{"formula": "P21/c HfO2 co-doped with 3.12% La and 3.12% Sc on the cation sublattice, charge-compensated by vacancies on 1.56% of O sites", "case": "fully relaxed, single Hf30LaScO63 SQS", "xc": "PBEsol", "mean static permittivity (at fixed strain)": 18.7, "lowest principal static permittivity (at fixed strain)": 15.7, "middle principal static permittivity (at fixed strain)": 19.5, "highest principal static permittivity (at fixed strain)": 20.8}
{"formula": "intermediate of the gas-phase ligand exchange Ru(Me-amd)2(CO)2 + Si2H6 → RuH(Me-amd)(CO)2 + CH3NC(CH3)N(CH3)SiH2SiH3", "case": "singlet, with both the old and the new bonds; Me-amd: N,N'-dimethylacetamidinate", "xc": "r2SCAN-D4//ωB97X-D3(BJ)", "remark": "not checked against measurements", "enthalpy at 298 K relative to the separated reactants [kJ/mol]": 0.3}